Simulation summary

- the gas-phase dissociative electron attachment e⁻ + BH(PH3) → B(PH3)⁻ + H: CCSD(T)//ωB97X-D3(BJ) (remark: not checked against measurements) minimum energy thermochemically required for the reaction at 0 K 3.10 eV